rhombohedral InGaTe<sub>2</sub> (R-3m, No. 166) by DFT-LDA => mean density of states in a window of roughly ±0.2 eV centred on E<sub>F</sub> 0.405 states/eV per atom, average band velocity magnitude at E<sub>F</sub> 9.703 10⁵ m/s
TiS2, neutral S vacancy in a sheet, 48-atom cell, Ti-rich by r2SCAN meta-GGA (remark: doubtful: it includes the strain energy of another functional's geometry) => formation enthalpy -0.62 eV
monoclinic Hf<sub>4</sub>Nb<sub>2</sub>C<sub>3</sub>N<sub>3</sub> (Pm, No. 6), neutral vacant Nb site (Va<sub>Nb</sub>) (next to 4 C and 2 N), 24 atoms per supercell by GGA-PBEsol => mean density of states in a window of roughly ±0.4 eV centred on E<sub>F</sub> 0.189 states/eV per atom
orthorhombic K<sub>2</sub>AgTaS<sub>4</sub>(010) surface (Fddd, No. 70), 6.8 Å thick film by GGA-PBE => calculated E<sub>gap</sub> 2.38 eV